Calculated properties

bare Cu(111), reaction ethanedithiol → C2H5S2* + H* (by S-H scission; ethanedithiol = 1,2-ethanedithiol), 0.88 nm² cell; r2SCAN+rVV10; atoms-in-molecules (AIM) charge of the reacting Cu atom at the transition state: 0.14 e; atoms-in-molecules (AIM) charge of the reacting S atom at the transition state: -0.25 e; atoms-in-molecules (AIM) charge of the reacting H atom at the transition state: -0.06 e